Calculated properties

a Si dangling bond (backed by two N and one O) with added S near the interface of SiO2 on Si3N4 (0.7 Å into the amorphous Si3N4 from interface 2) was studied in TASK (remark: one site in one model; shallow levels aren't counted; a lower structure may be missing), where its stable charge state at the a-Si3N4 VBM equals 0.00 e and its defect charge state with the Fermi level at the conduction band edge of amorphous Si3N4 equals -1 e.